Simulation summary

ordered K$_{0.5}$Li$_{0.5}$BeSb (space group #164) by r2SCAN => harmonic average of the effective mass of holes over crystal directions 0.288 m_0
Mg2ScAg (space group P4mm), on the lattice of Mg2ScCu by r2SCAN => basal-plane ρ$_{e}$-ph at room temperature 8.883 μΩ cm, c-axis electron-phonon resistivity at room temperature 10.31 μΩ cm, electron-phonon interaction constant lambda 0.243, electron mean free path λ (300 K) 13.05 nm
Hf1 Pt2 Si2 (space group #139) by optB88-vdW => formation energy -0.63 eV atom⁻¹
Ge4 Pb1 Si3 (space group #160) by HSE06 => DOS within ~0.2 eV of E$_{F}$ 0.090 states/eV per atom